Ag2CuTaTe4 (space group P-42m), electrons by r²SCAN + SOC (remark: The undoped crystal's own electrons and holes change the coefficient by 10 μV/K or more up to 10¹⁸ per cm³ at 900 K, and the second set's often at heavier doping and lower temperature too. Those values hang on the gap, and on giving electrons and holes the same relaxation time. r2SCAN usually makes a gap too narrow. HSE06 gives these bands a gap of 1.63 eV) → absolute Seebeck coefficient S(T = 300 K) at doping level N = 1e+18 cm⁻³ -587 uV/K, absolute Seebeck coefficient S(T = 300 K) at doping level N = 1e+19 cm⁻³ -390 uV/K, absolute Seebeck coefficient S(T = 300 K) at doping level N = 1e+20 cm⁻³ -202 uV/K, absolute Seebeck coefficient S(T = 300 K) at doping level N = 1e+21 cm⁻³ -68 uV/K
α-trimagnesium diantimonide, valence-band holes by HSE06 + SOC → absolute Seebeck coefficient S(T = 300 K) at doping level N = 1e+18 cm⁻³ 368 uV/K, absolute Seebeck coefficient S(T = 300 K) at doping level N = 1e+19 cm⁻³ 185 uV/K, absolute Seebeck coefficient S(T = 300 K) at doping level N = 1e+20 cm⁻³ 58 uV/K
KCa₄(BO₃)₃ (space group Ama2, no. 40), electron carriers by r²SCAN + SOC → absolute Seebeck coefficient S(T = 300 K) at doping level N = 1e+18 cm⁻³ -418 uV/K, absolute Seebeck coefficient S(T = 300 K) at doping level N = 1e+19 cm⁻³ -227 uV/K, absolute Seebeck coefficient S(T = 300 K) at doping level N = 1e+20 cm⁻³ -77 uV/K, absolute Seebeck coefficient S(T = 300 K) at doping level N = 1e+21 cm⁻³ -43 uV/K
lanthanum dimolybdate (La₂Mo₂O₉) (space group P1, no. 1), valence-band holes by HSE06 + SOC → absolute Seebeck coefficient S(T = 300 K) at doping level N = 1e+18 cm⁻³ 684 uV/K, absolute Seebeck coefficient S(T = 300 K) at doping level N = 1e+19 cm⁻³ 485 uV/K, absolute Seebeck coefficient S(T = 300 K) at doping level N = 1e+20 cm⁻³ 288 uV/K, absolute Seebeck coefficient S(T = 300 K) at doping level N = 1e+21 cm⁻³ 90 uV/K
AgCuCdSiSe₄ (space group I4̄, no. 82), electron carriers by HSE06 + SOC → absolute Seebeck coefficient S(T = 300 K) at doping level N = 1e+18 cm⁻³ -242 uV/K, absolute Seebeck coefficient S(T = 300 K) at doping level N = 1e+19 cm⁻³ -88 uV/K, absolute Seebeck coefficient S(T = 300 K) at doping level N = 1e+20 cm⁻³ -24 uV/K
C₈H₆Br₂HgN₄ (space group P2₁/c, no. 14), valence-band holes by r²SCAN + SOC → absolute Seebeck coefficient S(T = 300 K) at doping level N = 1e+18 cm⁻³ 560 uV/K, absolute Seebeck coefficient S(T = 300 K) at doping level N = 1e+19 cm⁻³ 364 uV/K, absolute Seebeck coefficient S(T = 300 K) at doping level N = 1e+20 cm⁻³ 189 uV/K, absolute Seebeck coefficient S(T = 300 K) at doping level N = 1e+21 cm⁻³ 91 uV/K
AgGaSeS (space group Cc, no. 9), electron carriers by r²SCAN + SOC → absolute Seebeck coefficient S(T = 300 K) at doping level N = 1e+18 cm⁻³ -248 uV/K, absolute Seebeck coefficient S(T = 300 K) at doping level N = 1e+19 cm⁻³ -91 uV/K, absolute Seebeck coefficient S(T = 300 K) at doping level N = 1e+20 cm⁻³ -25 uV/K
MgHgTe₂ (space group I4̄2d, no. 122), electron carriers by r²SCAN + SOC → absolute Seebeck coefficient S(T = 300 K) at doping level N = 1e+18 cm⁻³ -230 uV/K, absolute Seebeck coefficient S(T = 300 K) at doping level N = 1e+19 cm⁻³ -82 uV/K, absolute Seebeck coefficient S(T = 300 K) at doping level N = 1e+20 cm⁻³ -24 uV/K